Formula & System & Method & Remark & Result \\
\hline
breaking of the Ge-Si bond in a cluster model of SiGe, GeH$_{2}$(SiH$_{3}$)-SiH$_{3}$, on reaction with F⁻ in the aqueous phase & no added explicit waters, c(etchant) = 1 mol dm⁻³, adduct-free direct pathway & r²SCAN-D4/SMD//B3LYP-D4 & this method missed its lab check; no saddle was found, so a constrained structure stands in for it; with so few waters the separated reactants lie too high, so the etchant seems too reactive & Gibbs energy of activation Δ‡G at 25 °C referenced to the separated reactants (Ge–F bond making, Ge–Si bond breaking) 96.5 kJ/mol \\
Si-Br cleavage reaction between the OH⁻ anion and halogen-etched silicon in aqueous media (cluster model: Si(SiH$_{3}$)$_{3}$-Br) & 6 more waters included explicitly, 1 mol dm⁻³ etchant, proceeds directly with no adduct & r²SCAN-D4/SMD//B3LYP-D4 & this method missed its lab check; no saddle was found, so a constrained structure stands in for it & free-energy barrier from the separated reactants at 25 °C for forming Si–O and breaking Si–Br with 2 H transfers 31.3 kJ/mol \\
Ge(GeH$_{3}$)$_{3}$-H germanium model cluster with its Ge-H bond oxidized by H$_{2}$O$_{2}$ + NH$_{3}$ in aqueous solution & 3 more explicit waters, c(etchant) = 1 mol/L, etchant preassembled, oxidation in one step & ωB97M-V/C-PCM//B3LYP-D4 & this method missed its lab check; probably too high, as this functional overestimates saddles with a long O-O bond & TS free energy vs. isolated reactants (Ge-O and H-O made, Ge-H and O-O broken, with H transfer) at 25 °C 170.7 kJ/mol \\
the aqueous cleavage of the Hf-O bond of Hf(OH)3-OY(OH)2(H2O) (a cluster model of doped or mixed HfO2) by water & 3 further explicit waters, in pure water, hydrolysis & r²SCAN-D4/SMD//B3LYP-D4 & this method missed its lab check; includes the metal's uptake of water; the metal may hold too few waters; forms with a further bridge, which can be much lower, were left out & free energy barrier to Hf–O bond breaking measured from the isolated reactants at 25 °C -60.6 kJ/mol; relative Gibbs energy of the post-reaction complex (25 °C, separated reactants as zero) -80.5 kJ/mol \\